Calculated properties

crystal & symmetry & system & theory & remark & isotropic hyperfine constant a(²⁹Si) [MHz] & b(²⁹Si) (A∥ = a + 2b) [MHz] \\
\hline
diamond cubic Si & Fd-3m & Bi on Si's site next to S on Si's site, charge 0, spin 1/2, about Cs symmetry, nucleus: Si with 4 Si at 2.35 to 2.37 Å, 3.73 Å from the atom with the most spin, mean of 2 alike & r²SCAN on HSE06 geometries & probably depends on the cell's size; the isotropic part lacks core polarization & -18.8 & -1.01 \\
3C-SiC & - & Pt atom occupying a Si lattice site, 3C polytype, charge +1, spin 1/2, about C1 symmetry, nucleus: Si with 4 C at 1.88 Å, 3.15 Å from the atom with the most spin & HSE06 hybrid DFT & the isotropic part lacks core polarization & -12.8 & -1.49 \\
β-Si$_3$N$_4$ & P6$_3$/m & B–Al defect pair (B$_\text{Si}$–Al$_\text{Si}$), charge -1, spin 1/2, about Cs symmetry, nucleus: Si with 4 N at 1.71 to 1.78 Å, 1.78 Å from the atom with the most spin & PBEsol on HSE06 geometries & the isotropic part lacks core polarization & 22.1 & -0.54 \\